When amorphous hafnium silicon oxynitride (Hf0.86Si0.14O0.8N0.8) is calculated with r²SCAN+rVV10 (remark: a learned potential made the glass), the mass density (ρ) is 9.259 g cm⁻³, the tensile modulus is 160 GPa, the average cation coordination number is 5.70, the mean bond distance is 2.097 Å and the formation energy is -2.60 eV atom⁻¹.
When amorphous silicon boron oxynitride (Si0.92B0.08O1.474N0.324) is calculated with r²SCAN+rVV10 (remark: a learned potential made the glass), the mass density (ρ) is 2.358 g cm⁻³, the tensile modulus is 82.6 GPa, the average cation coordination number is 3.89, the mean bond distance is 1.632 Å and the formation energy is -2.51 eV atom⁻¹.
We ran r²SCAN+rVV10 on amorphous Si60Al40 oxynitride with 38% N (remark: a learned potential made the glass) and found that its mass density (ρ) is 2.913 g cm⁻³, its tensile modulus is 155 GPa, its average cation coordination number is 4.14, its mean bond distance is 1.747 Å and its formation energy is -2.27 eV atom⁻¹.
When amorphous zirconium hafnium oxide (Zr0.61Hf0.39O2) is calculated with r²SCAN+rVV10 (remark: a learned potential made the glass), the mass density (ρ) is 7.032 g cm⁻³, the tensile modulus is 142 GPa, the average cation coordination number is 6.54, the mean bond distance is 2.123 Å and the formation energy is -3.68 eV atom⁻¹.
We ran r²SCAN+rVV10 on a-Zr0.5Ti0.35Nb0.15Ox (remark: a learned potential made the glass) and found that its mass density (ρ) is 4.756 g cm⁻³, its tensile modulus is 111 GPa, its average cation coordination number is 6.02, its mean bond distance is 2.045 Å and its formation energy is -3.39 eV atom⁻¹.
We ran r²SCAN+rVV10 on amorphous Ge20Se50Te30 (remark: a learned potential made the glass) and found that its mass density (ρ) is 4.650 g cm⁻³, its tensile modulus is 15.6 GPa, its mean coordination is 2.45, its mean bond distance is 2.489 Å and its formation energy is -0.0820 eV atom⁻¹.
We ran r2SCAN on amorphous Ti70Cu23Mg7 (remark: a learned potential made the glass) and found that its mass density (ρ) is 5.113 g cm⁻³, its mean coordination is 12.2, its mean bond distance is 2.834 Å and its formation energy is 0.0843 eV atom⁻¹.
When Co0.44Fe0.38Ta0.11Zr0.07 metallic glass is calculated with r2SCAN (remark: a learned potential made the glass), the mass density (ρ) is 9.490 g cm⁻³, the mean coordination is 12.6, the mean bond distance is 2.638 Å and the formation energy is 0.0363 eV atom⁻¹.